First-principles data

α-MoSi2 [I4/mmm], at 16 GPa | GGA-PBEsol | volume change -6.152 %